Calculated properties

According to PET-OMat-S (machine-learned potential), rock-salt chromium monotelluride has a polycrystalline longitudinal sound velocity of 3.859 km s⁻¹, a polycrystalline shear wave velocity of 2.027 km s⁻¹ and a Debye temperature from elastic constants of 235.6 K.
According to DFT (PBE), Heusler MgPd₂In has a crystallographic density Dx of 8.543 g/cc, an average distance from each atom to its closest neighbor of 2.811 Å, a unit-cell parameter a of 6.492 Å and a mean Pd-site bond distance (CN = 8) of 2.811 Å.